DFT results

amorphous Ga-Zn oxide (Ga:Zn = 2:1), O atom (bonded to 2 Ga and 1 Zn; 3.02 Å from the defect) at interstitial H (charge -1; as H on metal; nearest metals Zn at 1.7 Å, Ga at 1.7 Å, Ga at 2.8 Å, Ga at 3.0 Å and Ga at 3.4 Å) by LAK on r2SCAN geometries (remark: such values missed their lab check; a learned potential made the glass; usually not the lowest form at this charge) → quadrupole coupling C_Q of ¹⁷O 4.53 MHz